Calculated properties

ordered K₀.₅Li₀.₅TaO₃ in #146 | DFT (PBEsol) (remark: doubtful: the cell is unstable against strain in DFT) | elastic constant C11 166.3 GPa | elastic constant C12 10.20 GPa | elastic constant C13 33.05 GPa | elastic constant C33 215.7 GPa | elastic constant C44 -137.1 GPa
BPO4 in P21, at 15 GPa | DFT (PBE) | enthalpy relative to the P3121 structure 62.62 meV/atom
cubic perovskite CoLaO₃, at 5 GPa | r2SCAN meta-GGA (remark: doubtful) | net magnetic moment 0.31 μB per atom [experiment: CoLaO3 (phase not stated): saturation moment per atom 0.14 μB (film, 10 K, epitaxially strained on LSAT(111))]
KMn₃O₁₂V₄ in #1 | r2SCAN meta-GGA | computed gap between filled and empty bands at the mesh's k-points, which can be wider than the band gap (0 if under 0.1 eV) 0.00 eV
NbC in P63/mmc | rev-vdW-DF2 | density of states within about 0.2 eV of the Fermi level 0.461 states/eV per atom | mean Fermi velocity 5.830 10⁵ m/s
Li₂O₆OsTa in #146, under biaxial strain of +1.2% in the (0001) plane | DFT-LDA | net magnetic moment 0.16 μB per atom
LiO₄V₂ in #227 | r2SCAN meta-GGA | net magnetic moment 0.43 μB per atom
Ge₃N₈Zr₃ in #146 | r2SCAN+rVV10 | computed smallest direct gap 2.700 eV
FeNiB2 in Amm2, -1.5% uniaxial strain along [100] | DFT (PBE) | net magnetic moment 0.30 μB per atom
NiPtSi in #119 | PET-OMat-S (machine-learned potential) (remark: doubtful) | volume 14.1 Å³ per atom
AlAsBN in #156 | PW91 | density of states within about 0.2 eV of the Fermi level 0.118 states/eV per atom
O₆Pb₂SnZr in #25, constrained to the Pb₂TiSnO₆ lattice | r2SCAN meta-GGA | mean electron effective mass 0.33 electron masses